Simulation summary

* the aqueous cleavage of the Ge-O bond of Ge(OH)3-OGe(OH)3 (a cluster model of GeO2) by oxalic acid, 3 further explicit waters, etchant at 1 mol/L, associative path: LC-ωPBE-D3(BJ)/SMD//B3LYP-D4 (remark: this method missed its lab check) free energy of the H-transfer transition state TS4 relative to the isolated reactants at 25 °C 20.0 kJ/mol, ΔG for forming the fourth intermediate, an adduct, from the isolated reactants at 25 °C 15.6 kJ/mol, Gibbs energy at 25 °C of transition state 5 (2 hydrogen transfers) with respect to the infinitely separated reactants 28.1 kJ/mol, free energy of intermediate 5 (adduct) at 25 °C with respect to the separated reactants 21.9 kJ/mol, relative Gibbs energy of the post-reaction complex (25 °C, separated reactants as zero) 14.3 kJ/mol